Calculated properties

Within r2SCAN, Ni substituting for Ag in Hf2AgCu (P4mm) (1 in 8) is found to have a substitution energy E_sub of -0.29 eV.